DFT results

Compound; Symmetry; System; Method; Result
tetragonal Ta7InTe2; P4/mmm; -; r²SCAN+rVV10; volume 22 Å³ per atom
tetragonal zirconium diantimonide; P4/nmm; -; DFT (r2SCAN); "shear modulus 37 GPa; Young's modulus 99 GPa"
antiperovskite Sr3BiN; -; -; r²SCAN+rVV10; "shear modulus 42 GPa; Young's modulus 97 GPa"
Fe2CoAs; F-43m; -; DFT (r2SCAN); "density 8.77 g/cm³; energy above competing phases 167 meV/atom; cohesive energy 4.25 eV/atom; states at Fermi level 0.34 per eV per atom"
(221) cubic Fe3Ge surface; Pm-3m; -; DFT (r2SCAN); surface energy 2.0 J/m²
NiAs-type MgSe; P63/mmc; ion: Mg, by: vacancy, directions: 1; a search for hops corrected in HSE06 (with a learned potential, which alone relaxed some or all structures); migration barrier for Mg by vacancies along the easiest path, by HSE06 0.38 eV
rhombohedral Pt5Zn2AlSi7; R3m; He interstitial (He_i); DFT (r2SCAN); "binding energy of one added He atom -1.14 eV; volume that one added He atom takes up 2.8 Å³; change of the cell's net moment with one He atom added 0.00 μB"
SmPt4In; F-43m; (100) surface; DFT (r2SCAN); work function 3.6 eV
MgPdAu6; I4/mmm; -; DFT (r2SCAN); volume 17 Å³ per atom
tetragonal HfTi4Ni15; P4/m; -; DFT (r2SCAN); "shear modulus 104 GPa; Young's modulus 268 GPa"
tetragonal SrRh; I41/amd; -; DFT (r2SCAN); energy of formation -0.2 eV per atom
triclinic LaLuB2O6; P-1; -; hybrid DFT (HSE06); theoretical band gap 6.6 eV